First-principles data

Calculations on the reaction HfCp2Me2 → Hf(C5H5)2Me* + Me* (HfCp2Me2 = bis(cyclopentadienyl)dimethylhafnium) at a full inhibitor layer of 3-hexyne (bound by hexyne → C6H9* + ½ H2; 3.4 per nm²) on bare W(110) (1.48 nm² cell) with r2SCAN+rVV10 yield a Bader charge of the reacting W atom at the transition state of 0.33 e, a Bader charge of the reacting Hf atom at the transition state of 2.06 e and a Bader charge of the reacting C atom at the transition state of -0.46 e.